Calculated properties

r²SCAN+rVV10 run on silicon aluminum zirconium oxynitride glass (Si₀.₆₅Al₀.₂₁Zr₀.₁₄O₀.₇₄N₀.₇₇) (remark: a learned potential made the glass) finished: electronic dielectric constant = 3.71, static dielectric constant = 9.09
r²SCAN+rVV10 run on La₀.₅₃Al₀.₂₉Sr₀.₁₈O₁.₄₁ glass (remark: a learned potential made the glass) finished: electronic dielectric constant = 3.71, static dielectric constant = 19.9
r²SCAN+rVV10 run on Hf₀.₅₅Zr₀.₂₆Ti₀.₁₉Ox glass (remark: a learned potential made the glass) finished: electronic dielectric constant = 4.69, static dielectric constant = 22.2
r²SCAN+rVV10 run on hafnium aluminum oxynitride glass (Hf₀.₈₈Al₀.₁₂O₀.₇₇₆N₀.₇₇₆) (remark: a learned potential made the glass) finished: electronic dielectric constant = 5.83, static dielectric constant = 23.8
r²SCAN+rVV10 run on silicon barium oxynitride glass (Si₀.₆₃Ba₀.₃₇O₀.₆₃₆N₀.₆₆₂) (remark: a learned potential made the glass) finished: electronic dielectric constant = 3.46, static dielectric constant = 11.8
r²SCAN+rVV10 run on In₀.₄₆Sn₀.₂₄Zn₀.₂Ga₀.₁O₁.₅₂ glass (remark: a learned potential made the glass) finished: electronic dielectric constant = 4.31, static dielectric constant = 13.8
r²SCAN+rVV10 run on Si₀.₅₁Mg₀.₄₉O₁.₅₁ glass (remark: a learned potential made the glass) finished: electronic dielectric constant = 2.54, static dielectric constant = 7.01
r²SCAN+rVV10 run on silicon aluminum lanthanum oxynitride glass (Si₀.₅₉Al₀.₂₅La₀.₁₆O₁.₁₅₄N₀.₄₂₇) (remark: a learned potential made the glass) finished: electronic dielectric constant = 3.13, static dielectric constant = 9.34
r²SCAN+rVV10 run on Ta₀.₆₁Bi₀.₂₉Al₀.₁O₂.₁₁ glass (remark: a learned potential made the glass) finished: electronic dielectric constant = 4.50, static dielectric constant = 22.7
r²SCAN+rVV10 run on Se₀.₆₃Ge₀.₂₅Ga₀.₁₂ glass (remark: a learned potential made the glass) finished: electronic dielectric constant = 6.65, static dielectric constant = 10.4
r²SCAN+rVV10 run on Hf₀.₅₄Si₀.₂₄Al₀.₁₁Mg₀.₁₁O₁.₈₄ glass (remark: a learned potential made the glass) finished: electronic dielectric constant = 3.52, static dielectric constant = 13.1
r²SCAN+rVV10 run on TeO₂-Li₂O-TiO₂ glass (molar ratio 80:15:5) (remark: a learned potential made the glass) finished: electronic dielectric constant = 4.25, static dielectric constant = 22.0
r²SCAN+rVV10 run on Li₂O-GeO₂ glass (molar ratio 5:95) (remark: a learned potential made the glass; the cells have voids) finished: electronic dielectric constant = 2.63, static dielectric constant = 6.34
r²SCAN+rVV10 run on amorphous Si52Al35Y13 oxynitride with 15% N (remark: a learned potential made the glass) finished: electronic dielectric constant = 2.89, static dielectric constant = 8.21
r²SCAN+rVV10 run on N-Si-B glass (46 at.% Si and 5 at.% B, balance N, ρ = 2.811 g/cm³) (remark: a learned potential made the glass) finished: electronic dielectric constant = 5.78, static dielectric constant = 10.5
r²SCAN+rVV10 run on Ta₀.₈₂Zr₀.₁Si₀.₀₈O₂.₄₁ glass (remark: a learned potential made the glass) finished: electronic dielectric constant = 4.09, static dielectric constant = 16.9